First-principles data

RPBE gives Ti at the Σ11 (332)[1-10] symmetric tilt grain boundary in fcc Cu (one solute atom per 1.20 nm²) (remark: the same calculation in r2SCAN missed its lab check) an E_seg,min (from a bulk Cu substitutional site, negative if bound) of -0.23 eV.